Mn(Al) in B3 AlSb (300 K, defect conc. 1E20/cm3, q = -1, 5 unpaired e⁻, relaxation-time approx., excl. free-carrier scattering) was studied in PBEsol (partly with r2SCAN force constants) + T-matrix and Boltzmann transport (remark: the same calculation in r2SCAN missed its lab check on dopants that give free carriers; the defect's scattering is probably a little low; leaves out scattering by the defect's spin or reorientation), where its frequency up to which the spectral thermal conductivity integrates to 50% of κ_lat equals 1.1 THz and its mean free path below which phonons carry 50% of the heat equals 550 nm.
Within r2SCAN + T-matrix and Boltzmann transport, Sr(Zn) in wurtzite ZnO (1e20 neutral defects per cm³ at 300 K, in the relaxation time approximation) (remark: this method missed its lab check) is found to have a frequency up to which the spectral thermal conductivity integrates to 50% of κ_lat of 2.6 THz and a mean free path below which phonons carry 50% of the heat of 45 nm.
Within r2SCAN + T-matrix and Boltzmann transport, O(Sb) in cubic GaSb (BTE-RTA, T = 300 K, off-centre O with q = -1, n_def = 1 × 10^20 cm^-3, phonon–electron scattering omitted) (remark: this method missed its lab check on dopants that give free carriers; the defect's scattering is probably a little low) is found to have a frequency up to which the spectral thermal conductivity integrates to 50% of κ_lat of 0.91 THz and a mean free path below which phonons carry 50% of the heat of 280 nm.
Cl(i) in zinc-blende BP (defects of charge +1 at 1×10²⁰ cm⁻³, 300 K, single-mode relaxation time approximation, no scattering by free electrons or holes) was studied in r2SCAN + T-matrix and Boltzmann transport (remark: this method missed its lab check on dopants that give free carriers), where its frequency up to which the spectral thermal conductivity integrates to 50% of κ_lat equals 4.0 THz and its mean free path below which phonons carry 50% of the heat equals 490 nm.